Crystal  Symmetry  Case  Functional  Result
Zr4N2O5  No. 108  (110)-plane biaxial strain: +2%  PBEsol  min. optical phonon freq. at Γ (imag. as negative) 108.5 1/cm; relative permittivity ε_r (electronic contribution, averaged over directions) 6.598; directionally averaged long-wavelength refractive index 2.569
DyCoAl2  Cmcm  -  MACE-MPA-0 (machine-learned potential)  min. optical phonon freq. at Γ (imag. as negative) 80.96 1/cm
Al2TeSe  P3m1  -  r2SCAN+D3(BJ)  isotropic shear modulus μ (Hill approximation) 17.01 GPa; Hill-averaged Young's modulus 42.26 GPa; C11 87.27 GPa; C12 23.29 GPa; C13 8.75 GPa
PtZrGe  No. 62  (001)-plane biaxial strain: -1%  r2SCAN  DOS near E_F (about ±0.4 eV) 0.239 states/eV per atom; total energy per atom referenced to zero strain 3.579 meV atom⁻¹; average in-plane stress (tensile positive) -3.235 GPa
CaSr2Br6  No. 12  +1.5% strain along [001], no Poisson relaxation  HSE06+D3  calculated energy gap 5.5 eV
Ni5Co6Ir  No. 65  -  PBEsol  net spin moment 1.1 μ_B/atom
Al4Cu2TaNb  No. 5  -  r2SCAN  density 7.031 g/cm³; average distance from each atom to its closest neighbor 2.640 Å; a-axis length 5.295 Å; lattice parameter b 15.89 Å; length of lattice vector c 8.569 Å; β (conventional cell) 90.00 deg
Mo8Cu  No. 139  +1.5% strain along [110], no Poisson relaxation  PET-OMAD-S (machine-learned potential)  total energy per atom referenced to zero strain 3.242 meV atom⁻¹; applied uniaxial stress (σ > 0 for tension) 4.571 GPa